Calculated properties

| Crystal | Symmetry | System | Functional | Remark | Result | experiment |
|---|---|---|---|---|---|---|
| KTaSi$_{2}$O$_{7}$ | #100 | - | DFT-r2SCAN | - | volume 14 Å³/atom | - |
| Ni$_{4}$IrPd$_{3}$ | #123 | - | DFT-r2SCAN | - | volume 13 Å³/atom | - |
| Ac$_{2}$MgHfTe$_{6}$ (1 1 -2) surface | #14 | - | r²SCAN+rVV10 | - | surface energy γ 0.6 J/m2 | - |
| β-V$_{3}$S | - | - | DFT-r2SCAN | with most of the surface rearranged | equilibrium crystal shape (ECS) elongation 1.15; flatness of the Wulff construction 1; Wulff area fraction of the main facet family 48 %; weighted surface energy γ̄ (Wulff shape) 1.97 J/m2; formation energy of a 5 nm nanoparticle -0.429 eV/atom; Wulff shape sphericity Ψ 0.92 | - |
| ZnSc$_{4}$Hf(AsO$_{4}$)$_{6}$ | #44 | neutral $\mathrm{V_{O}}$ center, O-rich | DFT-r2SCAN | - | E$_{form}$ 2.1 eV | - |
| Ni2Rh2As5 | P-6m2 | (10-12) surface, no spin | DFT-r2SCAN | - | surface energy γ 0.9 J/m2 | - |
| Zr$_{2}$FeAl$_{3}$ | #166 | - | DFT-r2SCAN | - | E$_{f}$ -0.5 eV/atom | - |
| TlGa$_{2}$(BO$_{3}$)$_{3}$ | #9 | - | DD-r²SCANH with spin-orbit coupling | - | computed bandgap 5.4 eV | - |
| Ca$_{2}$ZnMnO$_{5}$ | #46 | - | SCAN | - | magnetic moment 0.0 μB/atom | - |
| BeIn$_{2}$SiO$_{6}$ | #14 | - | DFT-r2SCAN | - | G-modulus 78 GPa; elastic modulus (E) 203 GPa | - |
| TlAl$_{7}$Cr$_{7}$SnSb$_{8}$O$_{48}$ | #1 | - | r²SCAN+U | the magnetic order is undecided | magnetic moment 0.2 μB/atom | - |
| Nb$_{5}$VO$_{15}$ | #9 | - | DFT-r2SCAN | - | E$_{f}$ -2.8 eV/atom | - |
| Al3SbAs2 | Imm2 | (100) surface | r²SCAN+rVV10 | - | surface energy γ 0.9 J/m2 | - |
| FeOF | #55 | - | r²SCAN+U | - | mass density 4.60 g/cm3; energy relative to competing phases 1 meV atom⁻¹ | FeOF (rutile, P42/mnm): density = 4.56 g/cm³ (X-ray density, X-ray cell) |
| Li$_{2}$GaC$_{3}$ | #164 | - | r²SCAN+rVV10 | - | mass density 2.92 g/cm3; energy relative to competing phases 95 meV atom⁻¹; cohesion energy 4.97 eV/atom; DOS at the Fermi level 0.20 per eV per atom | - |
| Ca$_{4}$SnGe (1 0 0) surface | #11 | - | DFT-r2SCAN | - | non-dissociative NH$_{3}$ adsorption energy with the r2SCAN functional -0.81 eV | - |
| SrMgS$_{2}$ | #166 | - | the study of doping limits (r²SCAN+rVV10, against HSE06's band edges) | - | p-type doping limit above the VBM -0.08 eV; n-type pinning energy below the CBM 0.10 eV | - |
| KCu$_{5}$S$_{3}$ | #63 | - | DFT-r2SCAN | - | E$_{f}$ -0.4 eV/atom | - |
| Cr$_{5}$B$_{4}$ (0 0 1) surface | #131 | - | DFT-r2SCAN | - | surface energy γ 2.5 J/m2 | - |
| NaTlS$_{3}$ | #2 | - | r²SCAN+rVV10 | - | magnetic moment 0.0 μB/atom | - |
| Fe$_{2}$Pt$_{3}$Al | #164 | - | DFT-r2SCAN | - | maximum local moment m$_{max}$ 3.30 Bohr magnetons; saturation magnetic polarisation J$_{s}$ 0.00 T; magnitude of the spin polarisation P at the Fermi energy 0.00 %; energy of the lowest non-ferromagnetic order relative to the ferromagnetic state -20 meV per magnetic atom | - |
| RaBa$_{3}$O$_{4}$ | #221 | - | DFT-r2SCAN | - | bulk modulus B$_{0}$ 73 GPa | - |
| WSi$_{2}$P$_{2}$ (10-10) surface | #194 | - | DFT-r2SCAN | - | surface energy γ 1.2 J/m2 | - |
| MnAl$_{7}$Nb$_{8}$O$_{31}$F | #6 | - | r²SCAN0 | - | volume 12 Å³/atom | - |